Simulation summary

c-Si, Oᵢ-Hᵢ pair, charge 0, spin 1/2, about Cs symmetry, nucleus: Si with 4 Si at 2.35 to 2.36 Å, 3.51 Å from the atom with the most spin, mean of 2 alike
functional: HSE06
remark: this charge is never the stable one; probably depends on the cell's size; the isotropic part lacks core polarization
isotropic ²⁹Si hyperfine coupling a: -24.5 MHz
axial ²⁹Si hyperfine coupling b (A∥ = a + 2b): 1.07 MHz

4H-SiC in P63mc, B on Si's site next to interstitial O, 4H polytype, charge 0, spin 1/2, on the hexagonal site of Si, about C1 symmetry, nucleus: Si with 4 C at 1.86 to 1.91 Å, 1.86 Å from the atom with the most spin
functional: HSE06
remark: the isotropic part lacks core polarization
isotropic ²⁹Si hyperfine coupling a: 23.4 MHz
axial ²⁹Si hyperfine coupling b (A∥ = a + 2b): 0.70 MHz

beta-Si₃N₄ in P6₃/m, V_N center, charge +2, spin 1/2, on the N site with 3 Si at a mean 1.73 Å, about Cs symmetry, nucleus: Si with 3 N at 1.68 Å, 3.49 Å from the atom with the most spin
functional: DD-PBE0 on HSE06 geometries
remark: this charge is never the stable one; the isotropic part lacks core polarization
isotropic ²⁹Si hyperfine coupling a: -85.7 MHz
axial ²⁹Si hyperfine coupling b (A∥ = a + 2b): -13.5 MHz